Simulation summary

[DFT-PBEsol] ordered Cd₀.₄Zn₀.₆S₀.₄Te₀.₆ (R3m, #160), +2.4% biaxial strain parallel to (0001) (remark: without LO-TO splitting): highest Γ-point phonon frequency = 306 cm-1
[SevenNet-0 (machine-learned potential)] IrIn2 (I4/mcm) (remark: without LO-TO splitting): highest Γ-point phonon frequency = 181 cm-1
[DFT-PBEsol] CGe₄ (R3m, #160) (remark: without LO-TO splitting): highest Γ-point phonon frequency = 630 cm-1
[DFT-HSE06] Tl2HgSiSe4 (I-42m), -1.5% biaxial strain in the (100) plane (remark: without LO-TO splitting): highest Γ-point phonon frequency = 409 cm-1
[PET-OMat-S+D3(BJ) (machine-learned potential)] In7NP3As3 (R3m) (remark: without LO-TO splitting): highest Γ-point phonon frequency = 491 cm-1
[DFT-r2SCAN] SSe₂Sr₃ (P3̄m1, #164), under an applied pressure of 0.5 GPa (remark: without LO-TO splitting): highest Γ-point phonon frequency = 238 cm-1
[DFT-PBEsol] Ru3Sn2Si (Cmmm) (remark: without LO-TO splitting): highest Γ-point phonon frequency = 341 cm-1
[r2SCAN+D3(BJ)-ATM] MgO₆Sr₅ (C2/m, #12) (remark: without LO-TO splitting): highest Γ-point phonon frequency = 469 cm-1
[DFT-HSE06] Al₃VZr₂ (R3̄m, #166), [0001] axis strained uniaxially by -2.4% (remark: doubtful; without LO-TO splitting): highest Γ-point phonon frequency = 460 cm-1
[DFT-r2SCAN] ordered MgSe₀.₂₅Te₀.₇₅ (R3m, #160), -2.4% biaxial strain parallel to (0001) (remark: without LO-TO splitting): highest Γ-point phonon frequency = 318 cm-1
[r2SCAN+D3(BJ)] K₂Na₂O₄Sn (C2/m, #12) (remark: without LO-TO splitting): highest Γ-point phonon frequency = 537 cm-1
[DFT-HSE06] Mo₄Nb₃Ni (P4/mmm, #123) (remark: without LO-TO splitting): highest Γ-point phonon frequency = 259 cm-1
[DFT (LDA)] YSAt (P21/m) (remark: without LO-TO splitting): highest Γ-point phonon frequency = 289 cm-1
[DFT-PBEsol] D019 Co₃W, +1.5% biaxial strain parallel to (101̄0) (remark: without LO-TO splitting): highest Γ-point phonon frequency = 300 cm-1
[SevenNet-l3i5 (machine-learned potential)] AgInScY (F4̄3m, #216) (remark: without LO-TO splitting): highest Γ-point phonon frequency = 130 cm-1
[DFT-PBEsol] Mg₂SnTe₃ (P3̄m1, #164) (remark: without LO-TO splitting): highest Γ-point phonon frequency = 252 cm-1
[DFT-PBEsol] Co₅Ti (Cmmm, #65), lattice parameters set to TiIr₅ values (remark: doubtful; without LO-TO splitting): highest Γ-point phonon frequency = 176 cm-1
[DFT-PBEsol] Ni₂TeY₂ (P6̄m2, #187) (remark: without LO-TO splitting): highest Γ-point phonon frequency = 257 cm-1
[DFT-PBEsol] TaAu5 (P4/mmm) (remark: without LO-TO splitting): highest Γ-point phonon frequency = 171 cm-1
[PET-OMAD-S (machine-learned potential)] ordered Sb₂S₂.₅Te₀.₅ (C2/m, #12) (remark: without LO-TO splitting): highest Γ-point phonon frequency = 328 cm-1
[DFT-r2SCAN] Cs2SnSe3 (Cmcm) (remark: without LO-TO splitting): highest Γ-point phonon frequency = 247 cm-1
[DFT-PBEsol] Ca₃Nb₂O₉Sr (P3̄m1, #164) (remark: without LO-TO splitting): highest Γ-point phonon frequency = 872 cm-1
[DFT-PBEsol] Ag₃Ba₂LiY₂ (I4mm, #107) (remark: without LO-TO splitting): highest Γ-point phonon frequency = 297 cm-1
[DFT-r2SCAN] MgAgCl3 (P-31m), -1.2% biaxial strain in the (11-20) plane (remark: without LO-TO splitting): highest Γ-point phonon frequency = 298 cm-1
[BEEF-vdW] Ga₂GeO₆Zn (P3̄m1, #164) (remark: without LO-TO splitting): highest Γ-point phonon frequency = 755 cm-1
[DFT-r2SCAN] B₂Co₃Ga₂ (Cmmm, #65), lattice parameters set to Co₃Al₂B₂ values (remark: without LO-TO splitting): highest Γ-point phonon frequency = 915 cm-1
[DFT-r2SCAN] O₄PbZr (I4̄m2, #119) (remark: without LO-TO splitting): highest Γ-point phonon frequency = 658 cm-1
[DFT-r2SCAN] zinc-blende beryllium monosulfide (F4̄3m, #216), +2% [001] uniaxial strain, lateral dimensions fixed (remark: without LO-TO splitting): highest Γ-point phonon frequency = 541 cm-1
[PET-MAD-S 1.6 (machine-learned potential)] Mg₂PbS₄Sn (P2/m, #10) (remark: without LO-TO splitting): highest Γ-point phonon frequency = 273 cm-1
[DFT-r2SCAN] AlKO₄Si (I4̄, #82) (remark: without LO-TO splitting): highest Γ-point phonon frequency = 1036 cm-1
[DFT-PBEsol] In₂Rh₂Sn (P3̄m1, #164) (remark: without LO-TO splitting): highest Γ-point phonon frequency = 201 cm-1
[DFT-PBEsol] Cu2Co2PtNi (P4/mmm), -0.5% biaxial strain in the (001) plane (remark: without LO-TO splitting): highest Γ-point phonon frequency = 281 cm-1